CoMoB (Pnma), conduction electrons
functional: r²SCAN with spin–orbit coupling
remark: The undoped crystal's own electrons and holes change the coefficient by 10 μV/K or more up to 10²¹ per cm³ at 300 K, up to 10²¹ at 600 K and up to 10²¹ at 900 K, and the second set's often at heavier doping and lower temperature too. Those values, of which some even have their sign reversed, hang on the overlap, and on giving electrons and holes the same relaxation time. r2SCAN can close a real gap. HSE06 gives these bands no gap
thermoelectric power at 900 K and a carrier density of 1e+18 cm⁻³: 4 μV/K
thermoelectric power at 900 K and a carrier density of 1e+19 cm⁻³: 4 μV/K
thermoelectric power at 900 K and a carrier density of 1e+20 cm⁻³: 3 μV/K
thermoelectric power at 900 K and a carrier density of 1e+21 cm⁻³: -7 μV/K

tetragonal yttrium oxyfluoride, conduction electrons
functional: r²SCAN with spin–orbit coupling
thermoelectric power at 900 K and a carrier density of 1e+18 cm⁻³: -563 μV/K
thermoelectric power at 900 K and a carrier density of 1e+19 cm⁻³: -366 μV/K
thermoelectric power at 900 K and a carrier density of 1e+20 cm⁻³: -180 μV/K

In2SiTe (I-42d), holes
functional: HSE06 with spin–orbit coupling
thermoelectric power at 900 K and a carrier density of 1e+18 cm⁻³: 610 μV/K
thermoelectric power at 900 K and a carrier density of 1e+19 cm⁻³: 419 μV/K
thermoelectric power at 900 K and a carrier density of 1e+20 cm⁻³: 236 μV/K
thermoelectric power at 900 K and a carrier density of 1e+21 cm⁻³: 100 μV/K

Bi2Ba2O5 (P2_1/c), holes
functional: HSE06 with spin–orbit coupling
thermoelectric power at 900 K and a carrier density of 1e+18 cm⁻³: 748 μV/K
thermoelectric power at 900 K and a carrier density of 1e+19 cm⁻³: 549 μV/K
thermoelectric power at 900 K and a carrier density of 1e+20 cm⁻³: 352 μV/K
thermoelectric power at 900 K and a carrier density of 1e+21 cm⁻³: 162 μV/K

RuSbS (P21/c), holes
functional: r²SCAN with spin–orbit coupling
remark: The undoped crystal's own electrons and holes change the coefficient by 10 μV/K or more up to 10¹⁹ per cm³ at 900 K, and the second set's often at heavier doping and lower temperature too. Those values hang on the gap, and on giving electrons and holes the same relaxation time. r2SCAN usually makes a gap too narrow. HSE06 gives these bands a gap of 1.49 eV
thermoelectric power at 900 K and a carrier density of 1e+18 cm⁻³: 378 μV/K
thermoelectric power at 900 K and a carrier density of 1e+19 cm⁻³: 591 μV/K
thermoelectric power at 900 K and a carrier density of 1e+20 cm⁻³: 407 μV/K
thermoelectric power at 900 K and a carrier density of 1e+21 cm⁻³: 213 μV/K

Li2BaMg2Si2 (R-3m), holes
functional: HSE06 with spin–orbit coupling
thermoelectric power at 900 K and a carrier density of 1e+18 cm⁻³: -35 μV/K
thermoelectric power at 900 K and a carrier density of 1e+19 cm⁻³: -27 μV/K
thermoelectric power at 900 K and a carrier density of 1e+20 cm⁻³: 47 μV/K
thermoelectric power at 900 K and a carrier density of 1e+21 cm⁻³: 79 μV/K

WCaSr2O6 (P2_1/c), holes
functional: HSE06 with spin–orbit coupling
remark: The holes are so heavy that they may hop rather than move in bands, which the calculation assumes
thermoelectric power at 900 K and a carrier density of 1e+18 cm⁻³: 907 μV/K
thermoelectric power at 900 K and a carrier density of 1e+19 cm⁻³: 708 μV/K
thermoelectric power at 900 K and a carrier density of 1e+20 cm⁻³: 510 μV/K
thermoelectric power at 900 K and a carrier density of 1e+21 cm⁻³: 312 μV/K

lithium yttrium molybdate (P-1), holes
functional: r²SCAN with spin–orbit coupling
remark: The holes are so heavy that they may hop rather than move in bands, which the calculation assumes
thermoelectric power at 900 K and a carrier density of 1e+18 cm⁻³: 842 μV/K
thermoelectric power at 900 K and a carrier density of 1e+19 cm⁻³: 644 μV/K
thermoelectric power at 900 K and a carrier density of 1e+20 cm⁻³: 446 μV/K
thermoelectric power at 900 K and a carrier density of 1e+21 cm⁻³: 247 μV/K

Tm(OH)2Cl (P21/m), electrons
functional: r²SCAN with spin–orbit coupling
thermoelectric power at 900 K and a carrier density of 1e+18 cm⁻³: -655 μV/K
thermoelectric power at 900 K and a carrier density of 1e+19 cm⁻³: -457 μV/K
thermoelectric power at 900 K and a carrier density of 1e+20 cm⁻³: -264 μV/K
thermoelectric power at 900 K and a carrier density of 1e+21 cm⁻³: -104 μV/K

HgCaO2 (R-3m), conduction electrons
functional: r²SCAN with spin–orbit coupling
thermoelectric power at 900 K and a carrier density of 1e+18 cm⁻³: -757 μV/K
thermoelectric power at 900 K and a carrier density of 1e+19 cm⁻³: -559 μV/K
thermoelectric power at 900 K and a carrier density of 1e+20 cm⁻³: -361 μV/K
thermoelectric power at 900 K and a carrier density of 1e+21 cm⁻³: -173 μV/K

SbAsTe3 (C2/m), electrons
functional: HSE06 with spin–orbit coupling
thermoelectric power at 900 K and a carrier density of 1e+18 cm⁻³: -99 μV/K
thermoelectric power at 900 K and a carrier density of 1e+19 cm⁻³: -207 μV/K
thermoelectric power at 900 K and a carrier density of 1e+20 cm⁻³: -217 μV/K
thermoelectric power at 900 K and a carrier density of 1e+21 cm⁻³: -73 μV/K

post-aragonite barium carbonate, conduction electrons
functional: HSE06 with spin–orbit coupling
thermoelectric power at 900 K and a carrier density of 1e+18 cm⁻³: -859 μV/K
thermoelectric power at 900 K and a carrier density of 1e+19 cm⁻³: -660 μV/K
thermoelectric power at 900 K and a carrier density of 1e+20 cm⁻³: -462 μV/K
thermoelectric power at 900 K and a carrier density of 1e+21 cm⁻³: -264 μV/K

HgGeS (Pmmn), electrons
functional: HSE06 with spin–orbit coupling
thermoelectric power at 900 K and a carrier density of 1e+18 cm⁻³: -10 μV/K
thermoelectric power at 900 K and a carrier density of 1e+19 cm⁻³: -12 μV/K
thermoelectric power at 900 K and a carrier density of 1e+20 cm⁻³: -27 μV/K
thermoelectric power at 900 K and a carrier density of 1e+21 cm⁻³: -77 μV/K

BaZn2B2O6 (P2_12_12_1), conduction electrons
functional: HSE06 with spin–orbit coupling
thermoelectric power at 900 K and a carrier density of 1e+18 cm⁻³: -541 μV/K
thermoelectric power at 900 K and a carrier density of 1e+19 cm⁻³: -344 μV/K
thermoelectric power at 900 K and a carrier density of 1e+20 cm⁻³: -162 μV/K

WHfMgO6 (P4_2nm), conduction electrons
functional: HSE06 with spin–orbit coupling
thermoelectric power at 900 K and a carrier density of 1e+18 cm⁻³: -779 μV/K
thermoelectric power at 900 K and a carrier density of 1e+19 cm⁻³: -581 μV/K
thermoelectric power at 900 K and a carrier density of 1e+20 cm⁻³: -383 μV/K
thermoelectric power at 900 K and a carrier density of 1e+21 cm⁻³: -187 μV/K

MoY6O12 (R-3), holes
functional: r²SCAN with spin–orbit coupling
thermoelectric power at 900 K and a carrier density of 1e+18 cm⁻³: 847 μV/K
thermoelectric power at 900 K and a carrier density of 1e+19 cm⁻³: 649 μV/K
thermoelectric power at 900 K and a carrier density of 1e+20 cm⁻³: 450 μV/K
thermoelectric power at 900 K and a carrier density of 1e+21 cm⁻³: 251 μV/K

ZrInCuSe3 (Cmcm), holes
functional: r²SCAN with spin–orbit coupling
remark: The undoped crystal's own electrons and holes change the coefficient by 10 μV/K or more up to 10¹⁹ per cm³ at 600 K and up to 10²⁰ at 900 K, and the second set's often at heavier doping and lower temperature too. Those values hang on the gap, and on giving electrons and holes the same relaxation time. r2SCAN usually makes a gap too narrow. HSE06 gives these bands a gap of 0.78 eV
thermoelectric power at 900 K and a carrier density of 1e+18 cm⁻³: 0 μV/K
thermoelectric power at 900 K and a carrier density of 1e+19 cm⁻³: 123 μV/K
thermoelectric power at 900 K and a carrier density of 1e+20 cm⁻³: 267 μV/K
thermoelectric power at 900 K and a carrier density of 1e+21 cm⁻³: 115 μV/K

caesium zirconate (Cmcm), holes
functional: HSE06 with spin–orbit coupling
thermoelectric power at 900 K and a carrier density of 1e+18 cm⁻³: 871 μV/K
thermoelectric power at 900 K and a carrier density of 1e+19 cm⁻³: 673 μV/K
thermoelectric power at 900 K and a carrier density of 1e+20 cm⁻³: 474 μV/K
thermoelectric power at 900 K and a carrier density of 1e+21 cm⁻³: 277 μV/K

thortveitite-type zinc pyrovanadate, conduction electrons
functional: HSE06 with spin–orbit coupling
thermoelectric power at 900 K and a carrier density of 1e+18 cm⁻³: -822 μV/K
thermoelectric power at 900 K and a carrier density of 1e+19 cm⁻³: -624 μV/K
thermoelectric power at 900 K and a carrier density of 1e+20 cm⁻³: -426 μV/K
thermoelectric power at 900 K and a carrier density of 1e+21 cm⁻³: -232 μV/K

MgCaGe (P-62m), holes
functional: HSE06 with spin–orbit coupling
thermoelectric power at 900 K and a carrier density of 1e+18 cm⁻³: -80 μV/K
thermoelectric power at 900 K and a carrier density of 1e+19 cm⁻³: 164 μV/K
thermoelectric power at 900 K and a carrier density of 1e+20 cm⁻³: 200 μV/K
thermoelectric power at 900 K and a carrier density of 1e+21 cm⁻³: 98 μV/K

ordered GaSb0.5P0.5 (I-42d), conduction electrons
functional: HSE06 with spin–orbit coupling
thermoelectric power at 900 K and a carrier density of 1e+18 cm⁻³: -670 μV/K
thermoelectric power at 900 K and a carrier density of 1e+19 cm⁻³: -473 μV/K
thermoelectric power at 900 K and a carrier density of 1e+20 cm⁻³: -281 μV/K
thermoelectric power at 900 K and a carrier density of 1e+21 cm⁻³: -124 μV/K

InMg2AgSe4 (I-42m), holes
functional: r²SCAN with spin–orbit coupling
thermoelectric power at 900 K and a carrier density of 1e+18 cm⁻³: 778 μV/K
thermoelectric power at 900 K and a carrier density of 1e+19 cm⁻³: 580 μV/K
thermoelectric power at 900 K and a carrier density of 1e+20 cm⁻³: 383 μV/K
thermoelectric power at 900 K and a carrier density of 1e+21 cm⁻³: 196 μV/K

Bi3O3S (R-3), conduction electrons
functional: r²SCAN with spin–orbit coupling
remark: The undoped crystal's own electrons and holes change the coefficient by 10 μV/K or more up to 10²¹ per cm³ at 300 K, up to 10²¹ at 600 K and up to 10²¹ at 900 K, and the second set's often at heavier doping and lower temperature too. Those values, of which some even have their sign reversed, hang on the overlap, and on giving electrons and holes the same relaxation time. r2SCAN can close a real gap. HSE06 gives these bands no gap
thermoelectric power at 900 K and a carrier density of 1e+18 cm⁻³: 6 μV/K
thermoelectric power at 900 K and a carrier density of 1e+19 cm⁻³: 6 μV/K
thermoelectric power at 900 K and a carrier density of 1e+20 cm⁻³: 6 μV/K
thermoelectric power at 900 K and a carrier density of 1e+21 cm⁻³: 4 μV/K

Ag2La2O2SeS (P4mm), holes
functional: HSE06 with spin–orbit coupling
thermoelectric power at 900 K and a carrier density of 1e+18 cm⁻³: 677 μV/K
thermoelectric power at 900 K and a carrier density of 1e+19 cm⁻³: 479 μV/K
thermoelectric power at 900 K and a carrier density of 1e+20 cm⁻³: 288 μV/K
thermoelectric power at 900 K and a carrier density of 1e+21 cm⁻³: 127 μV/K

SrBa3N2F2 (Cm), conduction electrons
functional: r²SCAN with spin–orbit coupling
thermoelectric power at 900 K and a carrier density of 1e+18 cm⁻³: -672 μV/K
thermoelectric power at 900 K and a carrier density of 1e+19 cm⁻³: -476 μV/K
thermoelectric power at 900 K and a carrier density of 1e+20 cm⁻³: -281 μV/K
thermoelectric power at 900 K and a carrier density of 1e+21 cm⁻³: -108 μV/K

monoclinic bismuth titanate, holes
functional: r²SCAN with spin–orbit coupling
remark: The holes are so heavy that they may hop rather than move in bands, which the calculation assumes
thermoelectric power at 900 K and a carrier density of 1e+18 cm⁻³: 799 μV/K
thermoelectric power at 900 K and a carrier density of 1e+19 cm⁻³: 601 μV/K
thermoelectric power at 900 K and a carrier density of 1e+20 cm⁻³: 402 μV/K
thermoelectric power at 900 K and a carrier density of 1e+21 cm⁻³: 204 μV/K

Mg2ScO5B (Pbam), holes
functional: HSE06 with spin–orbit coupling
thermoelectric power at 900 K and a carrier density of 1e+18 cm⁻³: 820 μV/K
thermoelectric power at 900 K and a carrier density of 1e+19 cm⁻³: 622 μV/K
thermoelectric power at 900 K and a carrier density of 1e+20 cm⁻³: 424 μV/K
thermoelectric power at 900 K and a carrier density of 1e+21 cm⁻³: 232 μV/K

ZnCaBaP2 (Cmc2_1), holes
functional: r²SCAN with spin–orbit coupling
remark: The undoped crystal's own electrons and holes change the coefficient by 10 μV/K or more up to 10¹⁸ per cm³ at 900 K, and the second set's often at heavier doping and lower temperature too. Those values hang on the gap, and on giving electrons and holes the same relaxation time. r2SCAN usually makes a gap too narrow. HSE06 gives these bands a gap of 1.18 eV
thermoelectric power at 900 K and a carrier density of 1e+18 cm⁻³: 439 μV/K
thermoelectric power at 900 K and a carrier density of 1e+19 cm⁻³: 466 μV/K
thermoelectric power at 900 K and a carrier density of 1e+20 cm⁻³: 275 μV/K
thermoelectric power at 900 K and a carrier density of 1e+21 cm⁻³: 106 μV/K

Sr2BaTe3 (P-3m1), conduction electrons
functional: r²SCAN with spin–orbit coupling
thermoelectric power at 900 K and a carrier density of 1e+18 cm⁻³: -628 μV/K
thermoelectric power at 900 K and a carrier density of 1e+19 cm⁻³: -431 μV/K
thermoelectric power at 900 K and a carrier density of 1e+20 cm⁻³: -238 μV/K
thermoelectric power at 900 K and a carrier density of 1e+21 cm⁻³: -78 μV/K

Hg2CuBSe4 (I-4), conduction electrons
functional: r²SCAN with spin–orbit coupling
remark: The undoped crystal's own electrons and holes change the coefficient by 10 μV/K or more up to 10¹⁸ per cm³ at 300 K, up to 10¹⁸ at 600 K and up to 10¹⁹ at 900 K, and the second set's often at heavier doping and lower temperature too. Those values hang on the gap, and on giving electrons and holes the same relaxation time. r2SCAN usually makes a gap too narrow
thermoelectric power at 900 K and a carrier density of 1e+18 cm⁻³: -94 μV/K
thermoelectric power at 900 K and a carrier density of 1e+19 cm⁻³: -118 μV/K
thermoelectric power at 900 K and a carrier density of 1e+20 cm⁻³: -136 μV/K

Na3BiO4 (P2/c), electrons
functional: r²SCAN with spin–orbit coupling
thermoelectric power at 900 K and a carrier density of 1e+18 cm⁻³: -532 μV/K
thermoelectric power at 900 K and a carrier density of 1e+19 cm⁻³: -335 μV/K
thermoelectric power at 900 K and a carrier density of 1e+20 cm⁻³: -156 μV/K

Ag2TeF6 (P4_2/mnm), holes
functional: r²SCAN with spin–orbit coupling
thermoelectric power at 900 K and a carrier density of 1e+18 cm⁻³: 771 μV/K
thermoelectric power at 900 K and a carrier density of 1e+19 cm⁻³: 573 μV/K
thermoelectric power at 900 K and a carrier density of 1e+20 cm⁻³: 374 μV/K
thermoelectric power at 900 K and a carrier density of 1e+21 cm⁻³: 173 μV/K